Computed values

With DFT (r2SCAN), we obtain for a gallium–chlorine defect pair (Ga_Si–Cl_C) in 4H-SiC (4H polytype, charge -2, on the C site with 4 Si at 1.88 to 1.90 Å and the Si site with 4 C at 1.88 to 1.89 Å) (remark: such values missed their lab check) a C 1s ΔBE (initial state, defective minus perfect crystal, 3-atom average at 2.4 Å from the defect center) of -0.75 eV, an initial-state C 1s core-level binding energy shift relative to the pristine crystal for an atom 3.3 Å from the defect center of -0.23 eV, a carbon 1s initial-state core-level shift (CLS) in binding energy with respect to the pristine crystal, for the one atom with the lower value among 2 inequivalent types 3.8 Å from the center of the defect of -0.69 eV, a C 1s BE(defective) − BE(pristine), initial state only, single atom, higher-valued of 2 kinds of site at 3.8 Å from the defect centre of -0.63 eV, a carbon 1s initial-state core-level shift (CLS) in binding energy with respect to the pristine crystal, for the one atom with the lower value among 2 inequivalent types 4.0 Å from the center of the defect of -0.61 eV and a C 1s BE(defective) − BE(pristine), initial state only, single atom, higher-valued of 2 kinds of site at 4.0 Å from the defect centre of -0.25 eV.